Simulation summary

| crystal | symmetry | system | functional | result |
|---|---|---|---|---|
| ordered Rb1.5Na0.5AuAs | Pm, No. 6 | Mössbauer signal from 197Au nuclei | r2SCAN+rVV10 | nuclear quadrupole splitting of Au -5.44 mm/s; electric field gradient Vzz at Au -51.0 ×10²¹ V/m²; EFG asymmetry parameter η at the Au site 0.19 |
| SrMnIrSi2 | I-4m2, No. 119 | Mössbauer signal from 193Ir nuclei | DFT-r2SCAN | nuclear quadrupole splitting of Ir 0.25 mm/s; electric field gradient Vzz at Ir 1.61 ×10²¹ V/m²; EFG asymmetry parameter η at the Ir site 0.00 |
| Y2IrSi3 | Fmmm, No. 69 | Mössbauer signal from 193Ir nuclei | DFT-r2SCAN | nuclear quadrupole splitting of Ir 5.54 mm/s; electric field gradient Vzz at Ir 35.9 ×10²¹ V/m²; EFG asymmetry parameter η at the Ir site 0.08 |
| Nb4Mo3Ir | Pmmm, No. 47 | Mössbauer signal from 193Ir nuclei | DFT-r2SCAN | nuclear quadrupole splitting of Ir 3.62 mm/s; electric field gradient Vzz at Ir 23.3 ×10²¹ V/m²; EFG asymmetry parameter η at the Ir site 0.23 |
| YIrGe | P4/nmm, No. 129 | Mössbauer signal from 193Ir nuclei | DFT-r2SCAN | nuclear quadrupole splitting of Ir -0.88 mm/s; electric field gradient Vzz at Ir -5.74 ×10²¹ V/m²; EFG asymmetry parameter η at the Ir site 0.00 |
| BaRhIrGe2 | I-4m2, No. 119 | Mössbauer signal from 193Ir nuclei | DFT-r2SCAN | nuclear quadrupole splitting of Ir 1.56 mm/s; electric field gradient Vzz at Ir 10.1 ×10²¹ V/m²; EFG asymmetry parameter η at the Ir site 0.00 |
| Sc2HfIr2 | P-3m1, No. 164 | Mössbauer signal from 193Ir nuclei | DFT-r2SCAN | nuclear quadrupole splitting of Ir -1.37 mm/s; electric field gradient Vzz at Ir -8.91 ×10²¹ V/m²; EFG asymmetry parameter η at the Ir site 0.00 |
| RhPt2Au | R-3m, No. 166 | Mössbauer signal from 197Au nuclei | DFT-r2SCAN | nuclear quadrupole splitting of Au 0.19 mm/s; electric field gradient Vzz at Au 1.82 ×10²¹ V/m²; EFG asymmetry parameter η at the Au site 0.00 |